Calculated properties

HgAu2N in P4/mmm; DFT (PBEsol); E_f: 0.84 eV atom⁻¹
ordered In0.75Ga0.25Se0.75S0.25 in P3m1; MACE-MPA-0+D3(BJ) (machine-learned potential); compression modulus: 35 GPa
ordered HgSe0.5S0.5 in P-4m2, -1.2% isotropic strain within the (100) plane; DFT (PBE); strain energy per atom: 1.874 meV atom⁻¹; mean in-plane normal stress in the tension-positive convention: -0.872 GPa
Hf3Nb4 in Fmm2; DFT (PBE); E_f: 0.10 eV atom⁻¹
GeC in P63/mmc; rev-vdW-DF2; theoretical electronic band gap: 0.37 eV
VNbO4 in P-421m, spin-polarized, FM; rSCAN; magnetic moment: 0.33 μ_B/atom
HfNb2N3 in Immm, cell parameters taken from HfZr2N3; DFT (PBE); density of states within about 0.2 eV of the Fermi energy: 0.329 states/eV per atom
La3Ti2AlO9 in P4/mmm; PET-MAD-S 1.6 (machine-learned potential); atomic volume: 11.7 Å^3/atom